GeSi3 in Pmma
functional: r2SCAN+rVV10
mass density: 3.15 g/cm^3
signed distance to the hull of all other phases (positive above): 6 meV atom⁻¹
E_coh: 4.62 eV per atom

Pb2Al2S3 in P-3m1
functional: r²SCAN
mean atomic volume: 24.6 A^3/atom

copper sulfide Cu3S2 in R-3m
functional: PBEsol
net magnetic moment μ: 0.00 μB per atom

lanthanum copper titanium oxide LaCu3Ti4O12 in Im-3, (110) facet
functional: r²SCAN
surface formation energy: 1.25 J/m2

ruthenium niobium oxide Ru7Nb3O20 in Cmm2
functional: r²SCAN
mean atomic volume: 10.9 A^3/atom

Ba3Ta3O10 in C2/m
functional: r²SCAN
mean atomic volume: 14.8 A^3/atom

NiBe3Zn2 in R-3m
functional: r²SCAN
G-modulus: 109 GPa
Young's modulus (Y): 260 GPa

lithium magnesium indium fluoride LiMgInF6 in P321
functional: r2SCAN, with faces that a learned potential relaxed and DFT didn't
5 nm particle formation energy from slabs optimized with a machine learning potential rather than DFT: -3.166 eV per atom

calcium hafnium nitride CaHfN2 in R-3m, neutral N vacancy (V_N)
functional: r2SCAN with the RPA's correction
V_N formation energy (RPA-corrected): 3.68 eV

lithium niobium oxide Li7Nb9O18 in Cm
functional: r²SCAN
mass density: 5.55 g/cm^3
signed distance to the hull of all other phases (positive above): 50 meV atom⁻¹
E_coh: 6.12 eV per atom
Fermi-level density of states: 0.12 per eV per atom

wurtz-kesterite copper zinc silicon sulfide, H in an interstitial position (H_i)
functional: the study of a defect (r2SCAN, against HSE06's band edges)
defect formation energy at mid-gap under the most favorable growth conditions: 1.86 eV

LiNi15Si6Te6 in P-31m
functional: r²SCAN
mass density: 7.00 g/cm^3
signed distance to the hull of all other phases (positive above): 53 meV atom⁻¹
E_coh: 4.46 eV per atom
Fermi-level density of states: 0.48 per eV per atom